Computed values

DFT (r2SCAN) predicts that an O atom (bonded to 1 In and 2 Zn; 3.83 Å from the defect) at interstitial H (charge -1; as a hydroxyl; nearest metals In at 2.5 Å, Zn at 2.6 Å, In at 2.6 Å, Ga at 2.8 Å and Zn at 2.8 Å) in amorphous InGaZnO4 (cooled at 3 K/ps) (remark: such values missed their lab check; a learned potential made the glass; it may ionize in a larger cell; metals trap two of the electrons, and in HSE06 such forms are almost never as stable as charge +1) has a C_Q(¹⁷O) of 4.20 MHz and an electric-field-gradient (EFG) asymmetry η of 0.04.